Calculations on P6₃/mmc SrCuAs(0001) deposited on P6₃/mmc MoTe₂(0001), coincidence cell 2 with r2SCAN+rVV10 yield a work of separation of 0.760 J/m², a shortest distance across of 3.20 Å and an interface dipole of -1.89 eV.